Within DD-PBE0 on HSE06 geometries, the boron–iron complex (B_Ga–Fe_Ga) in GaN (charge -1, spin 2, about C1 symmetry, nucleus: Ga with 4 N at 1.91 to 1.97 Å, 3.19 Å from the atom with the most spin) (remark: the isotropic part lacks core polarization) is found to have an isotropic hf interaction constant a of ⁶⁹Ga of 9.25 MHz and an axial hyperfine coupling constant b of ⁶⁹Ga (with A∥ = a + 2b) of 0.60 MHz.

Within HSE06, substitutional zinc on the yttrium site in cubic Y2O3 (charge +2, spin 3/2, on the Y site with 6 O at a mean 2.28 Å, about C3 symmetry, nucleus: O with 1 Zn at 1.94 Å and 3 Y at 2.30 to 2.36 Å, 2.91 Å from the atom with the most spin, mean of 3 alike) (remark: a lower, rearranged state exists; the ground state is unsure) is found to have a principal component of A(¹⁷O) with the smallest absolute value of -0.07 MHz, a ¹⁷O principal hyperfine coupling constant (middle by magnitude) of 0.91 MHz, a ¹⁷O principal hyperfine coupling constant (largest in magnitude) of -7.07 MHz and a core correction A1c to the ¹⁷O Fermi-contact hyperfine coupling of 2.39 MHz.

The boron–gallium complex (B_Si–Ga_Si) in Si (total magnetic moment 0 μB for q = 0 and 1 μB for q = -1) was studied in HISS (remark: the spin is unsure; such values missed their lab check), where its vertical PL energy, conduction band electron captured by the defect at q = 0 equals 0.52 eV, its vertical photoionization energy for electron emission from charge state -1 equals 1.33 eV, its Eem for hole capture at q = -1 (vertical, if radiative) equals 0.09 eV and its vertical excitation energy from the VBM to the defect level, initial charge state 0 equals 0.90 eV.

a single Ti adatom on monolayer WSe2 under 3% of biaxial tension was studied in r2SCAN+rVV10 (remark: this method missed its lab check on barriers), where its Ea for hopping along the fast-diffusion direction equals 0.410 eV.